First-principles data

Task: estimate the r2SCAN result for Li substituting for Ge in Ca2SnGeSe4 (P2/m) (1 in 4).
Answer: lattice parameter a 7.210 angstrom, unit-cell parameter b 4.149 angstrom, length of lattice vector c 7.260 angstrom, mean distance between the dopant and its 6 nearest neighbours 2.940 angstrom and change in cell volume per atom -1.207 %